First-principles data

Formula; Space group; System; Functional; Remark; Result
orthorhombic Cd2CsLi2RbTe4; #21; -; PBEsol+D3; -; formation enthalpy -0.93 eV atom⁻¹
orthorhombic GaSb3SnZn; #44; (010) facet, 8.9 Å slab; hybrid DFT (HSE06); doubtful: it includes the strain energy of another functional's geometry; surface energy σ 0.56 J m⁻²
rhombohedral AsBa3Be3H3P2; #146; -; SCAN+rVV10; -; formation enthalpy -0.83 eV atom⁻¹
monoclinic BiO6ScSr2; #14; (010) facet, 8.7 Å slab; DFT (PBEsol); -; surface energy σ 1.19 J m⁻²
Hg2SeTe; R3m; -; DFT (PBEsol); -; theoretical energy separation between the highest filled and lowest empty states 0.000 eV
Heusler Co2FeSi; -; platinum-for-cobalt substitution, 1 out of 16; DFT (LDA); -; "DOS within ~0.4 eV of E_F 1.252 states/eV per atom; electron spin polarization in an energy window around E_F -65.84 %; net magnetic moment of the simulation cell (spin only) 38.65 Bohr magnetons; highest spin magnetic moment among all atomic sites 2.576 Bohr magnetons"
orthorhombic Ag2Al4Cu; #44; (010) facet, 7.7 Å slab; hybrid DFT (HSE06); doubtful: it includes the strain energy of another functional's geometry; surface energy σ 1.00 J m⁻²
NiAs-type STi; -; iron-for-titanium substitution, 1 out of 18; DFT (PBEsol); -; substitutional energy 2.64 eV
hexagonal AlTe2Y6; #189; -; DFT (r2SCAN); -; formation enthalpy -0.80 eV atom⁻¹
LaScPt2Ge2; P-3m1; (10-10) surface, 15.1 Å film; DFT (PBEsol); -; work function Φ 4.71 eV
orthorhombic In6La5Sr; #71; (100) facet, 8.3 Å slab; DFT (PBEsol); -; work function Φ 3.38 eV
trigonal I2Pb; #156; free-standing 2D crystal, 1-layer; r2SCAN+rVV10; -; formation enthalpy -0.94 eV atom⁻¹
trigonal BiCl6CsPb; #149; -; DFT (PBEsol); without LO-TO splitting; highest-frequency Γ mode without LO–TO splitting 239 cm⁻¹
orthorhombic GaIn3Pd8Sr4; #42; -; DFT (r2SCAN); -; formation enthalpy -0.71 eV atom⁻¹
triclinic Al4In2PSb5; #1; neutral phosphorus antisite on the aluminum site (site 1 of 4), relative to the pure elements, supercell of 24 atoms; vdW-DF-cx; doubtful: it includes the strain energy of another functional's geometry; defect formation enthalpy ΔH_f 1.69 eV
BiSbSSe2; Pm; -; vdW-DF-cx; -; average volume per atom 26.5 Å³/atom
tetragonal Mg4NbRh5; #123; -; OFR2; doubtful: it includes the strain energy of another functional's geometry; formation enthalpy -0.45 eV atom⁻¹
La13Zn2; P-1; Au substituting for Zn, 1 in 4; SG4; doubtful: it includes the strain energy of another functional's geometry; substitutional energy -0.90 eV
YVO4; I41/amd; As substituting for O, 1 in 24; hybrid DFT (HSE06); -; "theoretical energy separation between the highest filled and lowest empty states 1.321 eV; net magnetic moment of the simulation cell (spin only) 1 Bohr magnetons; highest spin magnetic moment among all atomic sites 0.377 Bohr magnetons"
Han purple (BaCuO6Si2); #139; neutral hydrogen in an interstitial position, periodic cell with 40 atoms; r2SCAN+D4; -; "net magnetic moment of the simulation cell (spin only) 5 Bohr magnetons; highest spin magnetic moment among all atomic sites 0.882 Bohr magnetons"
hexagonal Hf2Zr7; #189; (10-10) facet, 7.5 Å slab; HSE12s; doubtful: it includes the strain energy of another functional's geometry; surface energy σ 1.93 J m⁻²
Ge3O4; -; (010) film, about 12 Å thick; vdW-DF-C09; -; E_vac − E_CBM 4.15 eV
orthorhombic Al4CoNi2Ru; #25; -; MS-B86bl; doubtful: the average over energy may be far from the value at the Fermi level itself, and can even change the other way; DOS within ~0.4 eV of E_F 0.441 states/eV per atom
orthorhombic Ge2Hf2NbTa; #71; (100) facet, 3.8 Å slab; DFT (r2SCAN); -; surface energy σ 2.38 J m⁻²
monoclinic S2Sc5Se3SiY; #8; -; DFT (LDA); doubtful: it includes the strain energy of another functional's geometry; formation enthalpy -1.82 eV atom⁻¹
SnSb4Te7; P-3m1; -; hybrid DFT (HSE06); -; "theoretical largest energy gap near the Fermi level 0.404 eV; theoretical energy separation between the highest filled and lowest empty states 0.404 eV"
trigonal GeS2Sc3; #164; -; WC; -; formation enthalpy -1.63 eV atom⁻¹
CaAuAl; Pnma; -; BEEF-vdW; -; DOS within ~0.4 eV of E_F 0.444 states/eV per atom
tetragonal ordered W1.5Mo0.5Cr; #123; (101) facet, 11.6 Å slab; vdW-DF2; -; DOS within ~0.2 eV of E_F 0.940 states/eV per atom
orthorhombic CaCu2O4; #53; cadmium-for-copper substitution, 1 out of 8; hybrid DFT (HSE06); -; "theoretical largest energy gap near the Fermi level 1.509 eV; theoretical energy separation between the highest filled and lowest empty states 1.509 eV; net magnetic moment of the simulation cell (spin only) 1 Bohr magnetons; highest spin magnetic moment among all atomic sites 0.443 Bohr magnetons"
tetragonal ordered InP0.8Sb0.2; #82; -; DFT (PBEsol); -; direction-averaged hole mass m_h (harmonic mean) 0.079 m0
trigonal Al3As2In3P4; #156; nitrogen-for-phosphorus substitution (site 4 of 4), 1 out of 12; hybrid DFT (HSE06); -; "theoretical largest energy gap near the Fermi level 0.890 eV; theoretical energy separation between the highest filled and lowest empty states 0.890 eV"